CoNiPt$_2$ (space group #25) by DFT (PBEsol) => density ρ 16.37 g/cm^3, average nearest-neighbor distance 2.612 Å, cell length a 2.666 Å, lattice parameter b 3.622 Å, cell length c 16.01 Å
Hg$_2$Zn$_5$O$_7$ (space group #119) by DFT (PBEsol) => V/N 13 Å³/atom